First-principles data

* Ga3Se2S in C2/m: HSE06+D3 V/N 23.1 Å3/atom
* LiAgIn2Te4 in P2221: r²SCAN V/N 33.7 Å3/atom